Simulation summary

compound & case & theory & remark & specific resistance added to the clean boundary's [fΩ m²] & specific resistance [fΩ m²] & mean electron reflection probability [%] & Landauer conductance per area [×10¹⁵ S/m²] \\
\hline
Mg replacing Si at a (011) twin boundary in NiSi (MnP-type) & 1.51 at/nm² of solute & r2SCAN + Landauer transport & this method missed its lab check on pure metals' clean boundaries; the solute hardly binds there; the solute's site lies off the boundary plane; may not be converged & 0.4 & 2.24 & 55.8 & 0.2489 \\
W in fcc Ir (at the Σ3 (112)[1-10] STGB) & taking the place of iridium atoms, 1.38 solute atoms per square nanometre & PBEsol + Landauer transport & the same calculation in r2SCAN missed its lab check on pure metals' clean boundaries; the solute hardly binds there; the solute's site lies off the boundary plane; may not be converged & 0.056 & 0.619 & 55.5 & 0.8965 \\
Σ7 (321) symmetric tilt boundary about [-111] in CsCl-type NiAl with ruthenium in place of aluminum & 1.09 at/nm² of solute & r2SCAN + Landauer transport & this method missed its lab check on pure metals' clean boundaries; may not be converged & 0.18 & 0.919 & 49.0 & 0.5327 \\
Cl-doped Σ5 (210)[001] symmetric tilt grain boundary in bcc W & taking the place of tungsten atoms, 1.11 solute atoms per square nanometre & PBEsol with spin–orbit coupling + Landauer transport & the same calculation in r2SCAN missed its lab check on pure metals' clean boundaries; may not be converged & -0.020 & 1.58 & 55.5 & 0.3524 \\
Mg-doped Σ3 (111)[1-10] coherent twin grain boundary of fcc Cu & taking the place of copper atoms, 6.02 solute atoms per square nanometre & LAK + Landauer transport & the same calculation in r2SCAN missed its lab check on pure metals' clean boundaries; the solute hardly binds there; the solute's site lies off the boundary plane; may not be converged & 0.0506 & 0.0763 & 7.84 & 1.028 \\
Si at the Σ19 (331)[1-10] symmetric tilt grain boundary in fcc Al & substituting for Al, 1.15 solute atoms per nm² & LAK + Landauer transport & the same calculation in r2SCAN missed its lab check on pure metals' clean boundaries; may not be converged & 0.002 & 0.384 & 34.0 & 0.8864 \\
Ni_Al substitution at the Σ5 (310)[001] STGB in Cu3Au-type Al3Sc & 0.95 at/nm² of solute & PBEsol + Landauer transport & the same calculation in r2SCAN missed its lab check on pure metals' clean boundaries; may not be converged & 0.060 & 1.82 & 51.5 & 0.2823 \\
Sn at the symmetric Σ11 (113)[1-10] tilt GB in face-centered cubic Rh & taking the place of rhodium atoms, 1.19 solute atoms per square nanometre & r2SCAN + Landauer transport & this method missed its lab check on pure metals' clean boundaries; may not be converged & 0.072 & 0.266 & 38.6 & 1.450 \\
C substituting for Si at the Σ9 (221)[1-10] symmetric tilt grain boundary in fluorite CoSi2 & 0.79 solute atoms per nm² & LAK + Landauer transport & the same calculation in r2SCAN missed its lab check on pure metals' clean boundaries; may not be converged & 0.42 & 2.48 & 66.6 & 0.2690 \\
Mo substituting for Cu at the (211) twin boundary in θ-CuAl2 & 2.71 solute atoms per nm² & r2SCAN + Landauer transport & this method missed its lab check on pure metals' clean boundaries; may include another fault beside the boundary; may not be converged & 0.277 & 1.19 & 53.1 & 0.4461 \\
Cl at the (11-24)[1-100] symmetric tilt grain boundary in hcp Ru & substituting for Ru, 3.1 solute atoms per nm² & r2SCAN + Landauer transport & this method missed its lab check on pure metals' clean boundaries; may not be converged & 0.136 & 0.879 & 60.7 & 0.6914 \\